| Crystal | System | Functional | Remark | Mean electrostatic potential at layer 5's atoms minus layer 4's (from the bottom) [mV] | Electron transfer upward from layer 4 to layer 5 [×10¹² cm⁻²] |
|---|---|---|---|---|---|
| a 5-layer stack of MoS2 in AbA BcB AbA BcB AbA stacking | sites lettered from the bottom, anions in capitals | r2SCAN+rVV10 | not checked against measurements | 45.4 | -1.68 |